Calculated properties

- CF2 on clean amorphous Al2O3, 0.90 intact molecules per nm²: RPBE-D3//r2SCAN+rVV10 (remark: not checked against measurements; one small patch, and a learned potential made the glass; at best metastable, as a reacted form is lower in r2SCAN+rVV10) E_slab+ads − E_slab − E_ads,free -1.35 eV
- amorphous SiO2 surface with an OH density of 4.1 nm⁻², reaction O-H* + O-VO(OiPr)2* → (O)2VO(OiPr)* + iPrOH (later ligand exchange; following O-H* + VO(OiPr)3 → O-VO(OiPr)2* + iPrOH; the grafted V is bonded to one O of the surface), 1.45 nm² simulation cell: transition-state theory on ωB97M-V//r2SCAN+rVV10 (remark: r2SCAN+rVV10 missed its lab check on barriers; one patch of a glass that a learned potential made; the products lie above the transition state) log10 of the rate coefficient for crossing the barrier, in s⁻¹, at 100 °C 2.6, log10 of the rate coefficient for crossing the barrier, in s⁻¹, at 200 °C 4.6, log10 of the rate coefficient for crossing the barrier, in s⁻¹, at 300 °C 5.9, log10 of the rate coefficient for crossing the barrier, in s⁻¹, at 400 °C 6.8
- m-HfO2(010) with TiN(001) top and bottom electrodes and 7.5 additional O atoms per nm², Ti atom (bonded to 1 O at 1.81 Å and 5 N at 2.04 to 2.21 Å; 2.7 Å from the defect's centre; in the electrode's outer plane) at H on O's site (2.0 Å into the monoclinic HfO2(010) from the electrode's outer plane) in a stack: r2SCAN ΔSCF (remark: atoms' shifts narrowly missed their lab check; one small model of the interface; includes a wider rearrangement of the stack; atoms move off their sites) ΔE_B(Ti 2p) relative to the same atom in the defect-free system 0.01 eV
- hexagonal TaN in P-6m2, hexagonal, bromine in an interstitial position (Br_i), lowest-energy Br defect, Br replaces N by kick-out, CN = 6 N + 6 Ta, off-lattice displacement of host N: r²SCAN lowest of the three local vibrational mode energies of Br (host atoms fixed) 37 meV, ħω_2 of Br in the frozen host (ω_1 ≤ ω_2 ≤ ω_3) 42 meV, ħω_max of the three Br modes (fixed host) 43 meV
- an antiparallel bilayer of GaSe-type AlS on GaS in AbbA CbbC stacking, sites lettered from the bottom, anions in capitals, strained to a common lattice: HSE06 on r2SCAN+rVV10 geometries (remark: not checked against measurements) VBM relative to the vacuum level above (at 0.20 of the way from Γ to K) -6.527 eV, layer-resolved VBM weight (layer 1, numbered bottom to top) 56 %, layer-resolved VBM weight (layer 2, numbered bottom to top) 44 %, CBM at M vs. vacuum (top surface) -3.949 eV, fraction of the CBM state localized on layer 1 from the bottom 4 %, fraction of the CBM state localized on layer 2 from the bottom 96 %
- pristine Pt(111), C atom (in CO; bonded to O, and to 2 Pt of the surface) of the adsorbed product of the step CoCp(CO)2 → Co(C5H5)(CO)* + CO*, 0.94 nm⁻² coverage: r2SCAN on r2SCAN+rVV10 geometries (remark: not fully relaxed in its magnetic state; the product may have lower forms) Bader charge on C in the ground state 0.96 e, QTAIM charge of C in the presence of the core hole, including the hole's charge 0.22 e, Bader electrons gained by the adsorbate upon core-hole creation (overestimates the charge transfer) 1.18
- W, gallium–vacancy pair (VW–GaW), at the global minimum of its migration energy profile: GGA-PBEsol (remark: this method missed its lab check) P_min, lowest principal value of the elastic dipole tensor P_ij (P > 0 for expansion) -15.8 eV, median of the three elastic dipole tensor eigenvalues (positive when the crystal tends to expand) -11.9 eV, maximum eigenvalue of the elastic dipole tensor P_ij (positive = expansive) -11.9 eV
- a-InGaZnO (In:Ga:Zn = 3:1:1), O atom (bonded to 2 In, 1 Ga and 1 Zn; 3.42 Å from the defect) at an O vacancy with one H 3.9 Å away (charge +1; as H on metal; the missing O was bonded to 1 In and 3 Zn; the metals nearest to the vacant site are Zn at 2.0 Å, Zn at 2.1 Å, Zn at 2.4 Å, In at 2.5 Å and In at 3.0 Å): r²SCAN (remark: not checked against measurements; a learned potential made the glass; without the cell's charged background, about 0.2 eV higher per unit of positive charge; with the core hole its sign may differ) initial-state O 1s core-level binding energy shift relative to the O average in the defect-free film -0.13 eV, initial-state contribution to the O 1s binding energy shift, referenced to the same atom with no defect present -0.07 eV
- Si(111), with one H on each top Si atom, after 7.8 exchanges per nm² of H for F, one impact of a neutral 50 eV Ar atom, incident along the normal, aimed at a point 0.1 Å from the highest Si atom, on a line that passes 0.10 Å from F 1.6 Å above the top and 0.10 Å from Si at the top, slab at 0 K, depths below the host's highest atom, negative above it: r2SCAN molecular dynamics (remark: the slab is thin for this impact; one trajectory, not a mean) depth z of the projectile 0.8 fs into the simulation -4.83 Å, depth z of the projectile 5 fs into the simulation -4.18 Å, depth z of the projectile 9.2 fs into the simulation -3.53 Å, depth z of the projectile 13.5 fs into the simulation -2.92 Å, depth z of the projectile 17.2 fs into the simulation -2.51 Å, depth z of the projectile 20.7 fs into the simulation -2.28 Å
- a 6-layer stack of MoS2 in AbA BcB CaC BcB CaC BcB stacking, sites lettered from the bottom, anions in capitals: optB86b-vdW (remark: not checked against measurements) interlayer spacing between layers 1 and 2 from the bottom (nearest atomic planes) 3.037 Å, interlayer spacing between layers 2 and 3 from the bottom (nearest atomic planes) 3.035 Å, interlayer spacing between layers 3 and 4 from the bottom (nearest atomic planes) 3.036 Å, interlayer spacing between layers 4 and 5 from the bottom (nearest atomic planes) 3.036 Å, interlayer spacing between layers 5 and 6 from the bottom (nearest atomic planes) 3.037 Å
- GaN, complex formed by a phosphorus substitutional on nitrogen and a beryllium substitutional on gallium (PN–BeGa), charge 0, spin 1/2, about Cs symmetry, nucleus: N with 1 Be at 1.73 Å and 3 Ga at 1.96 to 1.97 Å, 2.99 Å from the atom with the most spin, mean of 2 alike: DD-PBE0 on HSE06 geometries ¹⁴N Fermi contact hyperfine constant 9.91 MHz, ¹⁴N dipolar HFCC A_dip (A∥ = A_iso + 2A_dip) 3.92 MHz, ¹⁴N NQCC -0.91 MHz, integrated spin magnetization in the atom's Voronoi volume 0.075 electrons
- short-circuited Ir(110)/Pca2_1-ZrO2(001)/Ir(110) heterostructure, 8 cation planes thick, fcc Ir strained to fit the film, abrupt single-domain model, polarization counted from cubic fluorite, polarized from bottom to top, with one O moved from the film's outermost layer into the electrode at the top interface, one per 80 Å², neutral cell, planes counted from the interface that the polarization points away from: r2SCAN+rVV10 (remark: not checked against measurements; an electrode reconstructed; the defect may be spread over several sites) layer-averaged cation Bader charge (cation layer 7) 2.67 e, layer-averaged cation Bader charge (cation layer 8) 2.43 e
- gaseous In(NCO), name: (isocyanato)indium: binary-encounter-Bethe (BEB) theory on G0W0 levels//ωB97X-D3(BJ) (remark: not checked against measurements) electron ionization (EI) cross-section peak energy 84 eV
- N vacancy near the heterointerface of Al0.5Ga0.5N grown pseudomorphically on GaN(0001), GaN (0001) Ga-face against Al0.5Ga0.5N, interface 1, 3.5 Å into Al0.5Ga0.5N, site bonded to 2 Al + 2 Ga: r²SCAN (remark: one site in one model; shallow levels aren't counted) most stable defect charge state with the Fermi energy at the valence-band maximum of GaN 3 e, stable charge state for the Fermi level at the GaN conduction band minimum 1 e
- As vacancy near the heterointerface of In0.5Al0.5As grown pseudomorphically on In0.5Ga0.5As(001), z = 5.1 Å into In0.5Al0.5As, with z = 0 at interface 1, site surrounded by 2 Al and 2 In nearest neighbours: HSE (remark: one site in one model; one charge is only metastable; includes a wider rearrangement of the stack; this method missed its lab check; includes rebonding) ε_vert(-2→-1) − E_VBM(In0.5Ga0.5As) 0.72 eV, E_relax after vertical transition (-2 → -1) 0.58 eV, configuration coordinate displacement ΔQ for the -1/-2 transition 13.6 amu^½ Å
- 4H-SiC in P63mc, B on Si's site next to Mg on Si's site, 4H polytype, charge 0, spin 3/2, on the quasi-cubic site of Si and the quasi-cubic site of Si, about C1 symmetry, nucleus: Si with 4 C at 1.88 to 1.90 Å, 1.88 Å from the atom with the most spin: PBEsol on HSE06 geometries (remark: the ground state is unsure) integrated spin magnetization in the atom's Voronoi volume 0.014 electrons